Compound & Space group & Functional & Result \\
\hline
LiTbTe2 & P-3m1, No. 164 & r2SCAN+rVV10 & shortest Li–Te bond length 3.02 angstrom; shortest Tb–Te bond length 3.08 angstrom \\
C5H5NICl & P-1 & r2SCAN+rVV10 & effective hole mass 4° away from the [110] direction 5.9 m_0; effective hole mass 10° away from the [1−11] direction 13 m_0 \\
InSr3 & P4/mmm, No. 123 & r²SCAN & average partial charge on strontium by Bader partitioning 0.66 e; average partial charge on indium by Bader partitioning -1.97 e \\
Mg3NbPd4 & P4/mmm & r²SCAN & DOS at the Fermi level 0.40 per eV per atom \\
C12H9ClMnN8 & P-1 & r²SCAN & mean atomic spin moment of manganese including its induced spin density 4.95 Bohr magnetons \\
C3H9Br2N & P2_1/c, No. 14 & r2SCAN+rVV10 & shortest H–N bond length 1.04 angstrom; shortest C–H bond length 1.09 angstrom; shortest C–Br bond length 1.97 angstrom; shortest H–Br bond length 2.22 angstrom \\
Au2Ge4Pd2Sr3 & Immm, No. 71 & r²SCAN & plasma frequency ω_p 4.00 eV; r.m.s. Fermi speed 5.06 ×10⁵ m/s; ρ_0 × λ 16.7 ×10⁻¹⁶ Ω m²; lowest free-carrier plasma energy 3.69 eV; ω_p,max 4.43 eV; figure of merit ρλ along the optimal transport axis 14.2 ×10⁻¹⁶ Ω m² \\
Na2CuV2O4F6·2H2O & P2_1/c, No. 14 & r2SCAN+U & Cu local moment 0.75 Bohr magnetons \\
C15H20ClNO3 & P-1, No. 2 & HSE & theoretical bandgap energy 4.68 eV \\
GePr2Rh3 & R-3m, No. 166 & r²SCAN & average partial charge on praseodymium by Bader partitioning 1.39 e; average partial charge on rhodium by Bader partitioning -0.85 e; average partial charge on germanium by Bader partitioning -0.22 e \\
In3NiRh2Y3 & P-62m, No. 189 & r²SCAN & DOS at the Fermi level 0.55 per eV per atom \\
Al2As3Na2 & P2_1/c, No. 14 & r2SCAN + SOC & spin-orbit-induced spin splitting in the valence band 0.00 meV; valence-band spin-splitting coefficient α 0.00 eV Å; CB spin splitting 0.00 meV; spin-splitting coefficient α for conduction electrons 0.00 eV Å \\